DFT results

Crystal; Symmetry; Functional; Result
Sn4Ge2Si3C3; P1; MACE-MPA-0 (machine-learned potential); bulk modulus B 82 GPa
Sr2YBiO6 (strontium yttrium bismuth oxide); C2/m; MACE-MPA-0 (machine-learned potential); mean atomic volume 15 Å³/atom